Computed values

transition-state theory on optB88-vdW//r²SCAN+rVV10 gives methoxo(methyl)bis(methylcyclopentadienyl)hafnium adsorbed on alpha-cristobalite SiO2(101) with a surface Cl concentration of 4.9 atoms nm⁻² (1.63 nm² cell) (remark: not checked against measurements) a log10(k_des/s⁻¹) for molecular desorption at 150 °C of 9.2, a log10(k_des/s⁻¹) for molecular desorption at 250 °C of 10.9, a log10(k_des/s⁻¹) for molecular desorption at 350 °C of 12.1 and a log10(k_des/s⁻¹) for molecular desorption at 450 °C of 12.9. optB88-vdW//r²SCAN+rVV10 predicts that the reaction N-H* + HfCl4 → N-HfCl3* + HCl on Si(100)(2×1) saturated with one NH2/H pair per dimer (all NH2 on one side of the row) (1.18 nm² cell) (remark: not checked against measurements; the adsorbed by-product has given its proton to another atom) has a reaction energy with the products still adsorbed, referenced to the separated reactants of -0.77 eV and a gaseous product desorption energy of 1.14 eV. transition-state theory on r²SCAN+rVV10 predicts that the reaction Ru(PhEt)(Et-chd) → C16H21Ru* + H* (by C-H scission; Ru(PhEt)(Et-chd) = (1-ethyl-1,4-cyclohexadiene)(ethylbenzene)ruthenium) on amorphous WO3 with 4.1 OH/nm² (model of the native oxide on W) (1.46 nm² cell, gas at 10 Pa) (remark: this method missed its lab check on sticking probabilities; a lower path may exist; an electron probably moves on adsorption; crowded by its periodic images; one patch of a glass that a learned potential made; the adsorbed molecule is an ion; the path was followed in a higher electronic state; with estimated vibrations) has a log10 of the pre-exponential factor for the reaction from the adsorbed state in s⁻¹ at 250 °C of 12.4 and a base-10 logarithm of the unimolecular rate constant from the adsorbed state in s⁻¹ at 250 °C of -0.5. transition-state theory on optB88-vdW//r²SCAN+rVV10 predicts that methoxo(methyl)bis(methylcyclopentadienyl)hafnium adsorbed on Ru(0001) (clean surface) (1.01 nm² cell, gas at 10 Pa) (remark: not checked against measurements; crowded by its periodic images; the adsorbed molecule has a nearly broken bond) has a common logarithm of the fraction of sites occupied by the intact molecule at equilibrium at 250 °C, disregarding reactions of -0.3. transition-state theory on rev-vdW-DF2//r²SCAN+rVV10 gives bis(ethylcyclopentadienyl)ruthenium adsorbed on bare cubic TaN(100), distorted (1.54 nm² cell, gas at 10 Pa) (remark: not checked against measurements; a structure isn't fully relaxed; its electronic state is in doubt; the ideal slab's distortion is peculiar to this cell) a common logarithm of the fraction of sites occupied by the intact molecule at equilibrium at 250 °C, disregarding reactions of -5.5. ωB97M-V//r²SCAN+rVV10 gives H2 adsorbed on hydroxylated monoclinic ZrO2(-111), with 4.5 bridging OH per nm², carrying the product of O-H* + RuCpEt(CO)2 → O-RuEt(CO)2* + CpH (1.33 nm² cell) (remark: not checked against measurements; the reference surface relaxed to a lower form) a molecular adsorption energy, E(surface + molecule) − E(surface) − E(molecule) of -0.10 eV. transition-state theory on optB88-vdW//r²SCAN+rVV10 gives tetraisopropoxohafnium adsorbed on a full inhibitor layer of acetic acid (bound by AcOH → C2H3O2* + ½ H2; 6.7 per nm²), less one molecule per cell, on Cu(111) (clean surface) (1.48 nm² cell, gas at 10 Pa) (remark: not checked against measurements; with estimated vibrations) a common logarithm of the fraction of sites occupied by the intact molecule at equilibrium at 250 °C, disregarding reactions of -6.0. transition-state theory on r²SCAN+rVV10 gives (cyclopentadienyl)indium adsorbed on a full inhibitor layer of aniline (bound by aniline → C6H6N* + ½ H2; 4.5 per nm²), less one molecule per cell, on clean TiN(100) (1.78 nm² cell) (remark: not checked against measurements; its electronic state is in doubt; with estimated vibrations) a molecular desorption activation energy from the local Arrhenius slope at 250 °C of 0.41 eV, a log10 of the pre-exponential factor for molecular desorption in s⁻¹ at 250 °C of 16.1, a log10(k_des/s⁻¹) for molecular desorption at 150 °C of 11.2, a log10(k_des/s⁻¹) for molecular desorption at 250 °C of 12.2 and a log10(k_des/s⁻¹) for molecular desorption at 350 °C of 12.8. transition-state theory on optB88-vdW//r²SCAN+rVV10 predicts that the reaction O-H* + WCl5 → O-WCl4* + HCl at a full inhibitor layer of acetylacetone (enol) (bound by Hacac + OH* → C5H7O2* + H2O; 3.6 per nm²), less one molecule per cell, on amorphous Al2O3 with 7.2 OH/nm² (1.11 nm² cell, gas at 10 Pa) (remark: not checked against measurements; a product has no bond to the surface, and might desorb; a surface atom is drawn up, over an unknown barrier; from a constrained structure, not a true saddle; one patch of a glass that a learned potential made; the slab has a lower form; the top may be a constrained point on the way into the layer; with estimated vibrations) has a log10(r_net / s⁻¹) per site at 250 °C, competing reactions neglected of 4.1, a log10(r_net / s⁻¹) per site at 400 °C, competing reactions neglected of 3.9 and a log10(r_net / s⁻¹) per site at 550 °C, competing reactions neglected of 3.3. transition-state theory on optB88-vdW//r²SCAN+rVV10 predicts that the reaction C7H15F3NSi* → CH2* + C6H13F3NSi* at a full inhibitor layer of (dimethylamino)dimethyl(3,3,3-trifluoropropyl)silane (bound by SiMe2(C2H4CF3)(NMe2) → SiC7H15NF3* + ½ H2; 2.0 per nm²) on bare Mo(110) (1.54 nm² cell) (remark: r2SCAN+rVV10 missed its lab check on layers' densities and losses; the reference surface relaxed to a lower form; with estimated vibrations) has an Arrhenius activation energy Ea,f of the forward step, T = 250 °C of 0.38 eV, a log10 of the forward rate constant in s⁻¹ at 250 °C of 9.4 and a log10 of the one-way (forward) rate per site in s⁻¹ at 250 °C, with no reverse reaction of 9.4. transition-state theory on rev-vdW-DF2//r²SCAN+rVV10 predicts that the reaction Hf(NMe2)4 → Hf(NMe2)3* + NMe2* (Hf(NMe2)4 = tetrakis(dimethylamido)hafnium) at a full inhibitor layer of aniline (bound by aniline → C6H6N* + ½ H2; 2.7 per nm²), less one molecule per cell, on W(110) (clean surface) (1.48 nm² cell, gas at 10 Pa) (remark: not checked against measurements; from a constrained structure, not a true saddle; the product can fall back, so it assumes a further step that takes 1 s; with estimated vibrations) has a log10(r_net / s⁻¹) per site at 150 °C, competing reactions neglected of -20.0, a log10(r_net / s⁻¹) per site at 250 °C, competing reactions neglected of -20.0 and a log10(r_net / s⁻¹) per site at 350 °C, competing reactions neglected of -19.9. r²SCAN+rVV10 predicts that the reaction O-H* + HfCl4 → O-HfCl3* + HCl at a full inhibitor layer of (dimethylamino)trimethylsilane (bound by SiMe3(NMe2) + H* → SiC3H9* + C2H7N; 2.8 per nm²), less one molecule per cell, on OH-terminated wurtzite ZnO(0001) with a bridging hydroxyl density of 5.6 nm⁻² (1.44 nm² cell) (remark: not checked against measurements; from a constrained structure, not a true saddle; the polar slab has an unscreened field; the products lie above the transition state) has a transition-state energy relative to the separated reactants of -2.75 eV and an inhibitor-induced shift in transition-state energy (inhibited minus uninhibited surface, each at its best site) of 0.12 eV. r²SCAN+rVV10 predicts that the reaction Mo(MeCp)(CO)(NO)* + H2 → MoH(CO)(NO)* + MeCpH on AlN(0001), with NH2 on three in four of the top Al atoms and NH3 on the rest, carrying the product of Mo(MeCp)(CO)2(NO) → Mo(MeCp)(CO)(NO)* + CO (1.00 nm² cell) (remark: not checked against measurements; other bonds change too; the polar slab has an unscreened field; the reference surface relaxed to a lower form) has a reaction energy with the products still adsorbed, referenced to the separated reactants of 0.99 eV and a gaseous product desorption energy of 0.76 eV. transition-state theory on optB88-vdW//r²SCAN+rVV10 predicts that the reaction [C5H7O2]* + Ru(EtCp)2 → EtCp* + [C5H7O2]Ru(EtCp)* (Ru(EtCp)2 = bis(ethylcyclopentadienyl)ruthenium) at a full inhibitor layer of acetylacetone (enol) (bound by Hacac + OH* → C5H7O2* + H2O; 2.5 per nm²), less one molecule per cell, on disordered RuO2 on Ru(0001) with an OH density of 3.8 nm⁻² (ruthenium native-oxide model) (1.57 nm² cell, gas at 10 Pa) (remark: not checked against measurements; from a constrained structure, not a true saddle; its electronic state is in doubt; one patch of a glass that a learned potential made; the final products' energy is unknown; with estimated vibrations) has a log10(r_net / s⁻¹) per site at 150 °C, competing reactions neglected of -29.8, a log10(r_net / s⁻¹) per site at 250 °C, competing reactions neglected of -22.1 and a log10(r_net / s⁻¹) per site at 350 °C, competing reactions neglected of -18.5. rev-vdW-DF2//r²SCAN+rVV10 predicts that the reaction RuCpEt(CO)2 → C9H9O2Ru* + H* (by C-H scission; RuCpEt(CO)2 = dicarbonyl(cyclopentadienyl)(ethyl)ruthenium) on (0001) surface of wurtzite CoO bearing 5.7 bridging OH groups per square nanometre, representing cobalt native oxide (1.40 nm² cell) (remark: not checked against measurements; this method nearly closes the oxide's gap) has a reaction energy with the products still adsorbed, referenced to the separated reactants of -0.38 eV. rev-vdW-DF2//r²SCAN+rVV10 gives the reaction O-H* + Ru(EtCp)2 → O-Ru(EtCp)* + EtCpH (Ru(EtCp)2 = bis(ethylcyclopentadienyl)ruthenium) at a full inhibitor layer of (dimethylamino)trimethylsilane (bound by SiMe3(NMe2) + H* → SiC3H9* + C2H7N; 3.1 per nm²), less one molecule per cell, on hydroxylated monoclinic HfO2(-111) slab with a terminal OH density of 2.3 nm⁻² and a bridging OH density of 2.3 nm⁻² (1.31 nm² cell) (remark: not checked against measurements; the reference layer relaxed to a lower form) a transition-state energy relative to the separated reactants of 1.82 eV, an activation energy from the adsorbed state of 2.25 eV, an inhibitor-induced shift in transition-state energy (inhibited minus uninhibited surface, each at its best site) of 0.70 eV, a reaction energy with the products still adsorbed, referenced to the separated reactants of 1.84 eV and a reaction energy to the fully separated products, referenced to the separated reactants of 2.17 eV. transition-state theory on optB88-vdW//r²SCAN+rVV10 predicts that tricarbonyl(trimethylenemethane)ruthenium adsorbed on a full inhibitor layer of pyridine (bound by pyridine → C5H4N* + H*; 2.0 per nm²), less one molecule per cell, on amorphous MoO3 surface bearing 4.1 OH groups per square nanometer, a model of the native oxide on Mo metal (1.46 nm² cell) (remark: not checked against measurements; one patch of a glass that a learned potential made; with estimated vibrations) has a molecular desorption activation energy from the local Arrhenius slope at 250 °C of 0.81 eV, a log10(k_des/s⁻¹) for molecular desorption at 150 °C of 7.9, a log10(k_des/s⁻¹) for molecular desorption at 250 °C of 9.8 and a log10(k_des/s⁻¹) for molecular desorption at 350 °C of 11.0. transition-state theory on rev-vdW-DF2//r²SCAN+rVV10 gives the reaction Hf(NMe2)4 → Hf(NMe2)3* + NMe2* (Hf(NMe2)4 = tetrakis(dimethylamido)hafnium) at a full inhibitor layer of butanethiol (bound by BuSH → C4H9S* + ½ H2; 6.5 per nm²) on clean NiAl(110) (0.92 nm² cell, gas at 10 Pa) (remark: not checked against measurements; a surface atom is drawn up, over an unknown barrier; an inhibitor lifts off the surface, over an unknown barrier; an unconfirmed saddle; crowded by its periodic images; includes a rearrangement of the surface; with estimated vibrations) a base-10 logarithm of the unimolecular rate constant from the adsorbed state in s⁻¹ at 250 °C of -10.7. HSE06-D3(BJ)//r²SCAN+rVV10 gives the reaction Ge-H* + MoO2Cl2 → Ge-Cl* + MoHO2Cl on H/Si0.5Ge0.5(100)-(2×1) (two H per dimer, one on each atom) (1.22 nm² cell) (remark: not checked against measurements; one random arrangement of the alloy) a reaction energy with the products still adsorbed, referenced to the separated reactants of -0.10 eV, a reaction energy to the fully separated products, referenced to the separated reactants of 0.55 eV and a gaseous product desorption energy of 0.65 eV. transition-state theory on rev-vdW-DF2//r²SCAN+rVV10 gives the reaction [C2H3O2]H* + Ru(EtCp)2 → [C2H3O2]Ru(EtCp)* + EtCpH (Ru(EtCp)2 = bis(ethylcyclopentadienyl)ruthenium) at a full inhibitor layer of acetic acid (bound by AcOH + OH* → C2H3O2* + H2O; 3.9 per nm²) on amorphous Ta2O5 with 4.7 OH/nm² (1.27 nm² cell, gas at 10 Pa) (remark: not checked against measurements; one patch of a glass that a learned potential made; the reference layer relaxed to a lower form; the slab has a lower form; with estimated vibrations) a log10 of the desorption rate constant of the gaseous product in s⁻¹ at 250 °C of 10.1. transition-state theory on rev-vdW-DF2//r²SCAN+rVV10 gives the reaction [C6H5N]H* + Hf(NMe2)4 → [C6H5N]Hf(NMe2)3* + HNMe2 (Hf(NMe2)4 = tetrakis(dimethylamido)hafnium) at a full inhibitor layer of aniline (bound by aniline → C6H6N* + H*; 2.7 per nm²), less one molecule per cell, on clean (010) surface of orthorhombic NiSi (Pnma, b < a and b < c) (1.13 nm² cell, gas at 10 Pa) (remark: not checked against measurements; the slab has a lower form; with estimated vibrations) an Arrhenius Ea of the reaction from the adsorbed state at 250 °C of 0.54 eV, a base-10 logarithm of the unimolecular rate constant from the adsorbed state in s⁻¹ at 250 °C of 3.0, a log10(k_−1/s⁻¹) for the reverse step at 250 °C of 5.7 and a base-10 logarithm of the reactive sticking coefficient, 250 °C of -7.6. transition-state theory on HSE06-D3(BJ)//r²SCAN+rVV10 predicts that the reaction Ru(PhEt)(Et-chd) → Ru(PhEt)* + Et-chd (with further changes of bonds; Ru(PhEt)(Et-chd) = (1-ethyl-1,4-cyclohexadiene)(ethylbenzene)ruthenium) on 4H-SiC(0001), with one OH on each top Si atom (0.98 nm² cell, gas at 10 Pa) (remark: r2SCAN+rVV10 missed its lab check on sticking probabilities; a lower path may exist; crowded by its periodic images; from a constrained structure, not a true saddle; on the hexagonally stacked one of this polytype's two terraces; with estimated vibrations) has an Arrhenius Ea of the reaction from the adsorbed state at 250 °C of 2.68 eV and a base-10 logarithm of the unimolecular rate constant from the adsorbed state in s⁻¹ at 250 °C of -13.0. transition-state theory on rev-vdW-DF2//r²SCAN+rVV10 predicts that (dimethylamino)trimethylsilane adsorbed on bare β-Mo2N(001) (1.44 nm² cell, gas at 10 Pa) (remark: not checked against measurements; its electronic state is in doubt; r2SCAN+rVV10's magnetism here may be an artefact; the slab has a lower form) has a common logarithm of the fraction of sites occupied by the intact molecule at equilibrium at 250 °C, disregarding reactions of -3.0.